Computed values

Q: What does HSE06 give for Bi2GaSbTe6 in Cm, No. 8?
A: The average electron effective mass is 0.22 mₑ.

Task: estimate the PBEsol result for AlPt in P4/mmm, No. 123.
Answer: lowest q = 0 optical phonon frequency ν_opt (minus sign if imaginary) 224.1 cm⁻¹

Task: estimate the PBEsol result for MnFeNi6 in P4/mmm, No. 123 ([110], [001] shear strain component = +3.6%).
Answer: computed band gap 0.0 eV

Task: estimate the PBEsol result for K3Mg2F7 in I4/mmm.
Answer: median photon energy of the optical transitions 16.98 eV and directionally averaged hole effective mass (harmonic mean) 3.384 mₑ

Q: What does PBEsol give for TlAlPo2 in I4/mcm (+4.5% biaxial strain in the (001) plane)?
A: The reflectivity R(λ = 589 nm) is 48.88 %, the refractive index n (λ = 589 nm) is 4.920, the extinction coefficient k at 589 nm is 1.857, the refractive index n (λ = 193 nm) is 0.935 and the extinction coefficient k at 193 nm is 2.103.

Q: What does PBEsol give for MgLa2CoAg in P4/mmm, No. 123?
A: The formation enthalpy is -0.1 eV/atom.

Task: estimate the GLLB-SC result for In2GaBNP3 in P1, No. 1 ((010)-plane biaxial strain: +1%).
Answer: computed band gap 0.6 eV

Task: estimate the evGW@r²SCAN result for lithium barium orthosilicate in I-42m, No. 121.
Answer: computed direct gap E_g,dir 7.940 eV and median photon energy of the optical transitions 14.31 eV

Task: estimate the PBEsol result for ordered PbAgBiSe1.5S1.5 in Pm, No. 6.
Answer: cell volume per atom 25 Å³/atom

Q: What does PBEsol give for RbLiSe in P4/nmm, No. 129 ([100] axis strained by +2.4%, remaining dimensions unchanged)?
A: The ε(0) is 9.

Task: estimate the LDA result for Sr3PbS4 in P4/mmm, No. 123.
Answer: formation enthalpy -1.9 eV/atom

Task: estimate the PET-OMat-S (machine-learned potential) result for Fe3CoPtNi7 in Pmm2, No. 25 (remark: without LO-TO splitting).
Answer: top zone-centre optical mode 272 cm⁻¹